First-principles data

MoI4 adsorbate on a tetragonal MoSi2(112) slab with Si termination and a pre-existing Cl adlayer of 8.1 atoms nm⁻², 1.24 nm² of surface per periodic cell; rev-vdW-DF2 (remark: the layer has a lower arrangement that the search missed; may include a further rebuilding of the surface; a rough estimate, and no saddle; the path's top lies elsewhere); energy to press the molecule through the layer, relative to the gas 0.63 eV